Simulation summary

- CaF8LiW (I-4, no. 82): HSE06 highest W on-site moment magnitude within atom-centered spheres 0.50 Bohr magnetons
- Fe3Sb (Fm-3m): r2SCAN ε2^inter(3 eV) 14, ε2^inter(5 eV) 6.4
- Ag3Mg2Pd3 (Pmmm, no. 47): r2SCAN mean Bader effective charge QB of Mg 1.59 e, mean Bader effective charge QB of Pd -0.74 e, mean Bader effective charge QB of Ag -0.32 e
- C16H26N2O7 (P1, no. 1): r2SCAN+rVV10 C44 6.2 GPa, C55 5.7 GPa, C66 6.0 GPa, C14 -0.1 GPa, C15 0.5 GPa, C16 5.4 GPa